Calculated properties

Crystal & Space group & experiment & Method & Calculated band gap [eV] \\
\hline
cubic BaSnO3 & Pm-3m & band gap 2.99 eV (cubic perovskite, single crystal, 297 K, indirect, optical transmission) & GW (G0W0 from LDA) & 2.44 \\